Formula & Symmetry & Case & Method & Remark & Result \\
\hline
ScSn$_{2}$Ge & Cmcm, No. 63 & - & DFT (LDA) & - & DOS within ~0.4 eV of E$_{F}$ 0.429 states/eV per atom \\
SrPd12 & Immm & - & r2SCAN+D3(BJ) & - & DOS within ~0.4 eV of E$_{F}$ 1.307 states/eV per atom \\
TaRuPd$_{2}$ & P4/mmm, No. 123 & hafnium on the tantalum site, 1/8 substitution & DFT-PBEsol & - & DOS within ~0.4 eV of E$_{F}$ 0.688 states/eV per atom \\
CaTi$_{2}$O$_{4}$ & Cmcm, No. 63 & gallium on the titanium site, 1/12 substitution & GAM & - & DOS within ~0.4 eV of E$_{F}$ 0.491 states/eV per atom \\
Sn2SSe2Te & Imm2 & In substituting for Sn (next to 1 S, 3 Se and 2 Te), 1 in 12 & DFT (r2SCAN) & - & DOS within ~0.4 eV of E$_{F}$ 0.151 states/eV per atom \\
YPtSi & Pnma & neutral Y interstitial, 24-atom cell & DFT (r2SCAN) & - & DOS within ~0.4 eV of E$_{F}$ 0.373 states/eV per atom \\
Ti$_{2}$Pt$_{2}$S$_{3}$Se$_{5}$ & Pm, No. 6 & neutral vacancy on the platinum sublattice (site 2 of 2), supercell size: 24 atoms & GFN1-xTB (tight binding) & - & DOS within ~0.4 eV of E$_{F}$ 1.005 states/eV per atom \\
Mg$_{14}$CuAl & P-6m2, No. 187 & - & hybrid DFT (HSE06) & - & DOS within ~0.4 eV of E$_{F}$ 0.288 states/eV per atom \\
TaMoN & P4/nmm, No. 129 & - & r2SCAN+SOC & - & DOS within ~0.4 eV of E$_{F}$ 0.264 states/eV per atom \\
TaNi$_{7}$ & P-6m2, No. 187 & copper on the nickel site (site 1 of 3), 1/21 substitution & hybrid DFT (HSE06) & - & DOS within ~0.4 eV of E$_{F}$ 0.555 states/eV per atom \\
TaW$_{4}$S$_{8}$Se$_{2}$ & P1, No. 1 & arsenic on the selenium site (site 2 of 2), 1/4 substitution & HSE12s & doubtful: the average over energy may be far from the value at the Fermi level itself, and can even change the other way & DOS within ~0.4 eV of E$_{F}$ 0.247 states/eV per atom \\
MoRh7 & Fm-3m & - & r2SCAN+D3(BJ)-ATM & - & DOS within ~0.4 eV of E$_{F}$ 1.092 states/eV per atom \\
L12 TaCo3 & Pm-3m & Si substituting for Co, 1 in 24 & DFT (LDA) & - & DOS within ~0.4 eV of E$_{F}$ 1.008 states/eV per atom \\
Sr$_{2}$Mg$_{4}$SnGe$_{3}$ & P-4m2, No. 115 & neutral vacancy on the germanium sublattice (5-fold site), supercell size: 30 atoms & DFT (r2SCAN) & - & DOS within ~0.4 eV of E$_{F}$ 0.209 states/eV per atom \\
Hf$_{7}$TiC$_{2}$N$_{2}$ & Pmm2, No. 25 & tungsten on the hafnium site (site 4 of 5), 1/21 substitution & HSE12 & - & DOS within ~0.4 eV of E$_{F}$ 0.312 states/eV per atom \\
Al2AsSb & Cm & neutral Al vacancy (next to 1 Al, 2 As and 4 Sb), 32-atom cell & DFT-PBEsol & - & DOS within ~0.4 eV of E$_{F}$ 0.349 states/eV per atom \\
MgZr$_{4}$Zn & P4/mmm, No. 123 & scandium on the zirconium site (next to 4 Mg and 8 Zr), 1/16 substitution & DFT (r2SCAN) & - & DOS within ~0.4 eV of E$_{F}$ 0.821 states/eV per atom \\
orthorhombic IrBi3O7 & Cmcm & - & hybrid DFT (HSE06) & - & DOS within ~0.4 eV of E$_{F}$ 0.266 states/eV per atom \\
CaCuCl4 & I4/mcm & - & DFT-PBEsol & - & DOS within ~0.4 eV of E$_{F}$ 0.257 states/eV per atom; spin polarization around the Fermi energy -7.92 %; maximum site-projected spin moment 0.419 μ_B \\
Ge$_{3}$Si$_{3}$C$_{4}$ & C2, No. 5 & gallium on the silicon site (site 3 of 3), 1/15 substitution & DFT-PBEsol & - & DOS within ~0.4 eV of E$_{F}$ 0.144 states/eV per atom \\
Mg$_{4}$RhGa & I4/mcm, No. 140 & - & DFT (r2SCAN) & - & DOS within ~0.4 eV of E$_{F}$ 0.352 states/eV per atom \\
CaHf$_{3}$Pd$_{12}$ & P4/mmm, No. 123 & tungsten on the hafnium site (site 1 of 2), 1/6 substitution & DFT (r2SCAN) & - & DOS within ~0.4 eV of E$_{F}$ 0.286 states/eV per atom \\
NiAs-type PtSn & P6$_{3}$/mmc, No. 194 & silicon on the platinum site, 1/16 substitution & DFT (r2SCAN) & - & DOS within ~0.4 eV of E$_{F}$ 0.381 states/eV per atom \\
Mn4Al3GaGe4 & I4mm & - & DFT (r2SCAN) & - & DOS within ~0.4 eV of E$_{F}$ 0.360 states/eV per atom; spin polarization around the Fermi energy 31.72 %; modulus of rigidity (Hill average) 71.52 GPa; polycrystalline Young's modulus (Hill) 174.8 GPa; maximum site-projected spin moment 2.630 μ_B; mixing enthalpy with respect to P4/nmm MnGaGe and P4/nmm MnAlGe 4.469 meV per atom \\
HfTi$_{3}$Ga$_{2}$ & Pmc2$_{1}$, No. 26 & - & DFT (LDA) & - & DOS within ~0.4 eV of E$_{F}$ 1.225 states/eV per atom \\
Sc$_{6}$Ru$_{5}$Sn & C2/m, No. 12 & - & hybrid DFT (HSE06) & - & DOS within ~0.4 eV of E$_{F}$ 0.300 states/eV per atom \\
AlPt$_{13}$Pd$_{2}$ & P4/mmm, No. 123 & far configuration & DFT (r2SCAN) & - & DOS within ~0.4 eV of E$_{F}$ 1.214 states/eV per atom; defect pairing energy (negative when pairing is favourable) 0.165 eV \\
ZrTi$_{2}$Te$_{6}$ & P-31m, No. 162 & - & LDA (VWN) & - & DOS within ~0.4 eV of E$_{F}$ 0.537 states/eV per atom \\
Ti$_{3}$NbMn$_{4}$ & Pmmm, No. 47 & tantalum on the titanium site (14-fold site), 1/12 substitution & r2SCAN+SOC & - & DOS within ~0.4 eV of E$_{F}$ 0.971 states/eV per atom \\
Sc4HfN4 & I4/m & - & LAK & - & DOS within ~0.4 eV of E$_{F}$ 0.323 states/eV per atom \\
Zr3TiSeTe7 & P3m1 & P substituting for Te (site 6 of 7), 1 in 21 & rVV10 & - & DOS within ~0.4 eV of E$_{F}$ 0.443 states/eV per atom \\
Mg$_{4}$LaZn & Pmma, No. 51 & neutral magnesium on the zinc site, supercell size: 24 atoms & r2SCAN+D4 & - & DOS within ~0.4 eV of E$_{F}$ 0.515 states/eV per atom \\